DFT results

Calculations on an orthorhombic (Pca2_1) ZrO₂(001) ferroelectric capacitor with Mo(110) electrodes at zero bias (8 cation planes thick, bcc Mo strained to fit the film, abrupt single-domain model, polarization counted from cubic fluorite, with 1/2 O added and 1/2 H added for each outermost cation at its top interface, at the bottom electrode) with r2SCAN+rVV10 (remark: this method missed its lab check; includes any change in the interface's bonding) yield a change in the electron barrier on polarization switching (pointing away from the electrode minus toward it) of 0.04 eV and an effective screening length of 0.003 Å.
Calculations on an anatase cell of 16 TiO₂ units with 1 La and 1 P occupying Ti positions (lowest in energy of the arrangements tried, cell shape and volume relaxed) with HSE06 on r2SCAN+rVV10 geometries (remark: the same calculation in r2SCAN+rVV10 missed its lab check; the rutile cell is partly reconstructed; the rutile cell can't hold a distortion that may lower it; these methods wrongly put other TiO2 phases below rutile) yield an energy relative to the rutile phase of -90.5 meV per formula unit.
Calculations on a Zn atom (bonded to 4 O; 3.07 Å from the defect) at interstitial H (charge -1; as H on metal; nearest metals Zn at 1.7 Å, In at 2.2 Å, In at 2.4 Å, Zn at 3.1 Å and In at 3.1 Å) in amorphous In-Zn oxide (In:Zn = 5:1) with DFT-r2SCAN (remark: such values missed their lab check; a learned potential made the glass; usually not the lowest form at this charge; includes a lasting rearrangement of the glass) yield a quadrupole coupling C_Q of ⁶⁷Zn of 27.7 MHz and a field-gradient asymmetry η of 0.51.
With r2SCAN molecular dynamics, we obtain for the recoil ejection of HfF from the surface of fluorinated monoclinic HfO2(-111), with 18.3 F per nm² (kick 25° from the outward normal at a random open azimuth to the group HfF as a whole, which has 3 Hf-O and 4 Hf-F bonds to the surface and whose Hf lies 1.78 Å below the highest atom, 1.31 nm² cell at 0 K, one trajectory after a recoil of 13.0 eV, the departing fragment being the kicked atoms with any ligands that hung on them, less any that have broken away) (remark: may be off, as the trajectory didn't conserve energy well) a greatest force pulling the departing fragment back of 4.60 eV/Å and a rise of the departing fragment at the greatest force of 2.30 Å.
With DFT-PBEsol, we obtain for Pt interstitial migration in corundum (Al₂O₃) (path: the lowest for long-range travel, charge +2) (remark: a change of spin could lower the barrier; not checked against measurements) a migration barrier of 2.40 eV.
Calculations on the 11 O atoms (those within 4 Å of the defect) at an O vacancy (charge +2; the missing O was bonded to 1 In and 3 Zn; nearest metals Zn at 2.2 Å, In at 2.3 Å, Zn at 2.3 Å, Zn at 2.5 Å and Zn at 3.3 Å) in amorphous InZnO_x (In/Zn = 1/5) with DFT-r2SCAN (remark: not checked against measurements; a learned potential made the glass; without the cell's charged background, about 0.2 eV higher per unit of positive charge) yield a mean initial-state O 1s binding-energy shift (relative to the same atoms without the defect) of 0.17 eV.
Calculations on an O atom (bonded to 3 In; 2.11 Å from the defect) at an O vacancy (charge +2; the missing O was bonded to 2 In and 1 Zn; nearest metals Zn at 1.7 Å, In at 2.5 Å, In at 2.6 Å, In at 3.4 Å and In at 3.5 Å) in In-Ga-Zn oxide (amorphous, 10:1:1 metal atomic ratio) with DFT-r2SCAN (remark: such values missed their lab check; a learned potential made the glass) yield a quadrupole coupling C_Q of ¹⁷O of -3.25 MHz and a field-gradient asymmetry η of 0.79.
Calculations on an O vacancy holding one H (charge 0; as H on metal; the missing O was bonded to 4 Zn; nearest metals Zn at 1.9 Å, Zn at 2.1 Å, Zn at 2.1 Å, Zn at 2.7 Å and Zn at 3.3 Å) in amorphous InZnO_x (In/Zn = 1/3) with LAK on r2SCAN geometries (remark: not checked against measurements; a learned potential made the glass; the structure isn't a minimum in HSE06; it may ionize in a larger cell; this form is never the stable one in HSE06) yield a standard deviation of the whole ESR pattern from In, Ga and H hyperfine splittings of 12.5 mT, a standard deviation of the whole ESR pattern from In, Ga and H hyperfine splittings (without the nucleus that adds most) of 7.7 mT and a participation ratio of the spin (as a share of a cell of about 150 atoms) of 0.060.
With PBEsol on HSE06 geometries, we obtain for substitutional Pt (Pt_C) in cubic diamond (C) (charge +1, spin 1/2, about C3v symmetry, nucleus: C with 4 C at 1.50 to 1.56 Å and 1 Pt at 2.52 Å, 1.5 Å from the atom with the most spin, mean of 3 alike) an isotropic ¹³C hyperfine coupling a of -11.9 MHz, an axial ¹³C hyperfine coupling b (A∥ = a + 2b) of 1.01 MHz and a net spin on the atom (in its Voronoi cell) of 0.007 electrons.
Calculations on InGaZnO₄ (R3m) containing 3.1×10²¹ cm⁻³ of Sn_Zn defects (25% of Zn sites) (Ga and Zn on separate crystal planes, periodically arranged neutral dopants, cell fixed to the undoped r2SCAN one, site point group m, spin-orbit interaction omitted) with DFT-r2SCAN (remark: not checked against measurements; the host is distorted throughout the cell; another form is close in energy, and other methods may prefer it) yield a shift of the valence band edge on doping (aligned at the host's cores) of -0.324 eV, a spectral weight kept by the valence band edge of 53 % and a share of the valence band edge on Sn of 0.6 %.
Calculations on C on N's site next to a vacancy of B in BN (space group F-43m) (charge -1, spin 1/2, about Cs symmetry, nucleus: B with 4 N at 1.50 to 1.58 Å, 1.5 Å from the atom with the most spin, mean of 2 alike) with r2SCAN on HSE06 geometries (remark: in a test radical the isotropic part was over 25% off the all-electron value) yield an isotropic ¹¹B hyperfine coupling a of -15.6 MHz and an axial ¹¹B hyperfine coupling b (A∥ = a + 2b) of 1.75 MHz.
Calculations on a free-standing GeO₂(110) thin film (rutile, P42/mnm, 6 cation layers) (p(2×1), clean surfaces, 2 substitutional Sc at Ge sites with 1 O vacancy per 36 Å² cell, dopants in the surface cation layer) with r2SCAN on r2SCAN+rVV10 geometries (remark: not checked against measurements) yield a solution energy (taking up bixbyite Sc2O3 and giving off rutile GeO2) of 0.158 eV per Sc and a change on doping in the vacuum-level step (face near the dopants minus far face) of -0.96 eV.
Calculations on the Ti-Be pair (Ti_Si–Be_Si) in 4H-SiC (charge-state-specific ground-state geometry) with DD-r2SCAN (remark: the spin is unsure; not checked against measurements) yield a transition level above valence band (0/-1) of 0.60 eV, a pressure coefficient of the transition level's height above the valence band (0/-1) of 4 meV/GPa and a pressure coefficient of the transition level's depth below the conduction band (0/-1) of -1 meV/GPa.
Calculations on an In atom (bonded to 6 O; 3.06 Å from the defect) at interstitial H (charge +1; as a hydroxyl; nearest metals Zn at 2.5 Å, In at 2.6 Å, In at 2.7 Å, In at 3.1 Å and Zn at 3.1 Å) in amorphous InZnO_x (In/Zn = 2/1) with DFT-r2SCAN (remark: such values missed their lab check, which had only other elements; a learned potential made the glass; includes a lasting rearrangement of the glass) yield a quadrupole coupling C_Q of ¹¹⁵In of -246 MHz and a field-gradient asymmetry η of 0.63.
With LAK with a full core hole on r2SCAN geometries, we obtain for an O atom (neighbours Zn at 1.87 Å (which has 3 O), In at 2.17 Å (6 O), In at 2.20 Å (5 O), In at 2.25 Å (5 O); 2.56 Å from the defect) at an O vacancy (charge +2; the missing O was bonded to 2 In, 1 Ga and 1 Zn; nearest metals In at 2.4 Å, In at 2.5 Å, Zn at 2.6 Å, Ga at 2.8 Å and Zn at 2.9 Å) in In-Ga-Zn oxide (amorphous, 2:1:3 metal atomic ratio) (1 eV line broadening, absolute energy scale set by the measured peak of ZnO) (remark: such values missed their lab check; a learned potential made the glass) an onset of the O K-edge absorption (where the cross-section reaches 0.25 Mb) of 531.99 eV, a centroid of the O K-edge absorption (over 528 to 548 eV) of 538.47 eV, a peak energy of the O K-edge absorption (1st of 3 peaks) of 533.3 eV, a peak energy of the O K-edge absorption (2nd of 3 peaks) of 536.6 eV and a peak energy of the O K-edge absorption (3rd of 3 peaks) of 540.8 eV.
Calculations on a reconstructed alpha-cristobalite SiO₂(101) slab with NH₂, 1.2 HF per nm² adsorbed (1.63 nm^2 surface supercell) with HSE06//r2SCAN+rVV10 (remark: the surface is metastable, as it has a lower form) yield a highest occupied level of the slab's upper half (relative to vacuum) of -6.68 eV and a lowest unoccupied level of the slab's upper half (relative to vacuum) of -0.68 eV.